Calculated properties

formula; symmetry; case; functional; remark; electron affinity [eV]
monoclinic indium manganese zirconium sulfide (In2MnZr2S6); C2/m, #12; (010) surface, 5.4 Å slab; r²SCAN+rVV10; not the ground state; 4.5
(11-20) rhombohedral rubidium hexafluorobromate surface; R-3m, #166; 11.7 Å slab; GGA-PBEsol; -; 4.7
(11-20) rhombohedral YAlCO surface; R-3m, #166; 6.9 Å slab; HSEsol; -; 1.7
(010) orthorhombic CoPTe surface; Pca21, #29; 5.8 Å slab; LAK; -; 4.3
orthorhombic cesium thallium copper chloride (CsTlCu2Cl4); I222, #23; (100) surface, 11.1 Å slab; r²SCAN+D3(BJ)-ATM; -; 2.3
(100) orthorhombic ordered InP0.25As0.75 surface; Pmn21, #31; 10.7 Å slab; GGA-PBEsol; -; 4.2
tetragonal cesium nickel chloride (Cs2NiCl5); I4mm, #107; (100) surface, 14.4 Å slab; HISS; -; 5.8
(110) tetragonal Cd2OTe surface; I-42d, #122; 4.1 Å slab; HSE; -; 3.5
(110) monoclinic manganese gallate surface; C2/m, #12; 14.3 Å slab; r²SCAN+rVV10; not the ground state; 3.9
(100) orthorhombic ordered Cd0.5Zn0.5O surface; Pna21, #33; 8.8 Å slab; vdW-DF-cx; -; 4.8
AlGeTe3; P-31m; sheet, 1 layer; vdW-DF-cx; -; 4.0
(110) orthorhombic InGaSSe surface; Pmn21, #31; 11.8 Å slab; HSE; doubtful: the cells may differ in a second way, such as a distortion that only some of them made, so their differences needn't come from the stated change; 3.5
(110) tetragonal BeCN2 surface; I-42d, #122; 10.9 Å slab; r²SCAN+D4; -; 2.0
Rb2ZrBr6; -; (111) film, about 12 Å thick (on the ordered crystal's own axes), with K for the outermost Rb; GGA-PBEsol; -; 3.7
monoclinic neptunium selenide (NpSe3); P21/m, #11; 2D sheet, 1-layer; HSE06+D3(BJ); doubtful; 4.9
(11-20) rhombohedral ZnAl4As4Se surface; R3m, #160; 4.0 Å slab; sX-LDA; -; 3.8
(101) tetragonal tricalcium aluminate surface; I4/mmm, #139; 7.2 Å slab; GGA-PBEsol; -; 2.2
Li2TeI6; -; sheet; DFT-LDA; -; 4.5
Mn2ZrWO8; Cmmm; (010) surface, 3.5 Å film; r²SCAN; not the ground state; 6.0
Na2UO4; Pbam; (100) surface, 8.5 Å film; r²SCAN+D3(BJ); -; 4.2
orthorhombic In3GaSe3S; Pmc21, #26; 2D sheet, thickness of 2 layers; HISS; doubtful; 4.3
(100) tetragonal ordered CdS0.4Se0.6 surface; I-4m2, #119; 4.2 Å slab; r²SCAN+D3(BJ); -; 3.7
(100) orthorhombic Bi2S2Se surface; Immm, #71; 12.2 Å slab; GGA-PBEsol; -; 4.0
calcium silver gold arsenide (Ca2AgAuAs2); -; (11-20)-oriented slab, about 9 Å thick, with lithium in place of the outermost silver; GGA-PBEsol; -; 3.3